DFT results

Crystal  Symmetry  Case  Method  Remark  Result
Bi at the Σ13 (431)[-111] symmetric tilt grain boundary in bcc Mo  -  most stable site, one solute atom per 1.01 nm²  r2SCAN  -  nearest Mo neighbour distance from the Bi solute 2.79 Å; Q_Bader(Bi solute) -0.25 e; Voronoi volume V_V of solute Bi 19.3 Å³
adsorbed Cu monomer at a type-B step (triangular microfacet) on Ti(0001)  -  -  PBEsol  the same calculation in r2SCAN+rVV10 missed its lab check on barriers  upper-terrace diffusion barrier (hopping) 0.009 eV; migration barrier along the step bottom, by hopping 0.134 eV; barrier for adatom descent by rolling over the step edge, from the upper-edge site 0.883 eV; excess energy of the hop-down transition state over the terrace-hop transition state 0.919 eV; E_ex for descent of the step (from the upper edge) 0.249 eV; Ehrlich–Schwoebel barrier for exchange (step-descent saddle energy minus terrace saddle energy) 0.285 eV
reaction Ru(dmbd)(CO)3* → Ru(CH3C(CH2)C(CH2)CH2)(CO)3* + H* on Ru(10-15) precovered with 11.8 H per nm²  -  1.69 nm² cell, dmbd: 2,3-dimethylbutadiene  r²SCAN+rVV10//rev-vdW-DF2  the same calculation in rev-vdW-DF2 missed its lab check on clean surfaces' barriers; the clean surface was searched harder than the layer; it binds differently on the clean surface  transition-state energy relative to that on the clean surface, both referenced to the gas phase 3.35 eV
hexagonal germanium oxide  -  Y–F complex (Y_Ge–F_O), charge -2, atom: F with 1 Ge at 1.97 Å, 1 Y at 2.23 Å and 3 O at 2.44 to 2.51 Å, part of the defect  r²SCAN ΔSCF  such values missed their lab check, which had only other elements  F 1s core-level binding energy shift relative to substitutional F on the O site in charge state +1 -4.71 eV; F 1s BE shift due to initial-state effects, relative to the F-on-O defect at q = +1 -4.70 eV; final-state relaxation contribution to the F 1s BE shift (reference: F on the O sublattice at charge +1) -0.01 eV
Si on C's site near the interface of nitrided SiO2 on the polar faces of 4H-SiC  -  3.1 Å into the 4H-SiC from interface 2, the C face, (000-1), of 4H-SiC against nitrided SiO2, at a site bonded to 4 Si  TASK  one site in one model; the same calculation in HSE06 missed its lab check  effective correlation energy U_eff at charge state -1 0.28 eV
Ru2Al3  I4/mmm  Ag migration by the vacancy mechanism, on Al's site, paired with a vacancy of Al, rich limits set by the pure elements or spontaneous vacancies, ignoring other compounds  RPBE on r²SCAN geometries  the same calculation in r2SCAN missed its lab check; an upper bound; diffusion in real samples may be far faster  Q with thermal equilibrium vacancies (Ru-rich limit) 2.55 eV; Q with thermal equilibrium vacancies (Al-rich limit) 3.68 eV
4H-silicon carbide  -  H–C complex (H_i–C_i), net spin moment: 0 μB for charge +1, 1 μB for charge 0  HISS  -  mass-weighted atomic displacement between the relaxed +1 and 0 charge states 0.71 amu^½ Å; largest atom displacement on changing charge state, +1/0 0.07 Å
Ta  P42/mnm  interstitial He, another low site, He next to 4 Ta, 1.88 Å from the nearest ideal Ta site  r2SCAN  rough, from a coarse k-mesh  relaxation volume 5.1 Å³